Simulation summary

According to HSE03, a Ni(Cu) center in Ti-Co-Cu-Al compound TiCoCuAl (F-43m, no. 216) (site fraction 1/8) has a density of electronic states g(E) within roughly 0.4 eV on either side of the Fermi level of 0.584 states/eV per atom.
According to vdW-DF3-opt2, a (10-11)-oriented surface of Ba-Ga compound BaGa3 (P6_3/mmc, no. 194) (t_film = 14.5 Å) has a theoretical energy gap of 0.00 eV.